Computed values

We ran r²SCAN on intermetallic CrIr [P4/mmm] and found that its ΔEf is -0.2 eV/atom.
When I6PbTe [P312] is calculated with rev-vdW-DF2, the ΔEf is -0.3 eV/atom.
We ran r²SCAN+rVV10 on hexagonal GaTe [P6_3/mmc] and found that its ΔEf is -0.4 eV/atom. In experiments on GaTe (C2/m), the formation enthalpy is -78.8 kJ/mol (298 K, calorimetry).
When Zr2BP [R-3m] is calculated with r²SCAN, the ΔEf is -1.1 eV/atom.
We ran r²SCAN on Li2PdPt [P-3m1] and found that its ΔEf is -0.5 eV/atom.
When Ti3Ni16Ru4P6 (titanium nickel ruthenium phosphide) [Cm] is calculated with r²SCAN, the ΔEf is -0.6 eV/atom.
We ran r²SCAN on F6NaP [Fm-3m] and found that its ΔEf is -3.0 eV/atom.
We ran GGA-PBE on BaCu2Ge2 (barium copper germanide) [I4/mmm] and found that its ΔEf is -0.3 eV/atom.